DFT results

crystal & case & functional & remark & dTS(Al-H), breaking bond [Å] & abs(ν_imag) at the TS, rigid slab [1/cm] & q_ads(TS), net Bader charge [e] & ZPE difference between transition state and initial state [eV] \\
\hline
reaction AlH(Me-amd)* → Al(Me-amd)* + H* on Al/Cu-terminated η2-CuAl(001) (axes b < c < a) & Me-amd: N,N'-dimethylacetamidinate & rev-vdW-DF2 & the barrier may be too low, as DFT didn't follow the whole path & 2.79 & 363 & -0.38 & -0.06 \\